Calculated properties

Within HSE06+SOC, Ta₂PdS₆ (C2/m) is found to have an intrinsic σ/τ along the most conductive axis at 300 K of 0.041 ×10¹⁸ per Ω m s, an intrinsic σ/τ along the most conductive axis at 600 K of 2.1 ×10¹⁸ per Ω m s, an intrinsic σ/τ along the most conductive axis at 900 K of 9.2 ×10¹⁸ per Ω m s, a second-highest principal conductivity over scattering time at 300 K without doping of 0.0051 ×10¹⁸ per Ω m s, a second-highest principal conductivity over scattering time at 600 K without doping of 0.26 ×10¹⁸ per Ω m s and a second-highest principal conductivity over scattering time at 900 K without doping of 1.1 ×10¹⁸ per Ω m s.